First-principles data

Within r2SCAN meta-GGA, Zr5Sn3Si (P63/mcm, No. 193) is found to have an interband contribution to ε_2 at 3 eV of 13 and an interband contribution to ε_2 at 5 eV of 11.
Within r2SCAN meta-GGA, Sc4Cr2Si3C3 (C2/c, No. 15) is found to have a Bader volume averaged over Sc sites of 10.1 Å³, a Bader volume averaged over Cr sites of 9.9 Å³, a Bader volume averaged over Si sites of 21.9 Å³ and a Bader volume averaged over C sites of 13.8 Å³.
Within r²SCAN+U+rVV10, Rb2AgCrCl6 (P-3m1) is found to have a m_h* (ab plane) of 9.0 mₑ and a hole mass parallel to the c-axis of 15 mₑ.
LaYRu2Sn2 (Cm) was studied in r2SCAN meta-GGA, where its Ru 4d PDOS per atom integrated over occupied states equals 7.5, its occupied Ru 4d band center relative to the Fermi level equals -1.88 eV, its Sn 5s PDOS per atom integrated over occupied states equals 1.4, its occupied Sn 5s band center relative to the Fermi level equals -7.66 eV, its Sn 5p PDOS per atom integrated over occupied states equals 2.7 and its occupied Sn 5p band center relative to the Fermi level equals -2.67 eV.
Zr5Sb (Cmmm, No. 65) was studied in r2SCAN meta-GGA, where its V/N equals 22.6 Å³ per atom.
AgHg2PdF8 (P2/m, No. 10) was studied in r2SCAN meta-GGA, where its heat of formation equals -1.47 eV/atom.
Within r2SCAN meta-GGA, Ta7Fe3B8 (P6/mmm, No. 191) is found to have a L* of 76, a CIELAB a* of 2, a color parameter b* of 2 and a colour coordinate C* (CIELAB) of 2.
Within r²SCAN+rVV10, C11H14Cl2N2Sn (P-1, No. 2) is found to have a Sn 5p PDOS per atom integrated over occupied states of 1.4, an occupied Sn 5p band centre relative to the VBM of -3.32 eV, a C 2p PDOS per atom integrated over occupied states of 2.9, an occupied C 2p band centre relative to the VBM of -4.41 eV, a Cl 3p PDOS per atom integrated over occupied states of 5.6 and an occupied Cl 3p band centre relative to the VBM of -1.23 eV.